First-principles data

At the RPBE//rev-vdW-DF2 level, H₂O₂(ads) → 2 OH(ads) on Rh(111) with 6.0 preadsorbed Cl atoms per nm² (lateral cell area: 1.01 nm²) (remark: an adsorbed state may be short-lived; the saddle has no imaginary mode on a rigid slab; the saddle is mainly another motion than the bond's breaking) shows an activation barrier relative to the adsorbed reactant of 0.15 eV.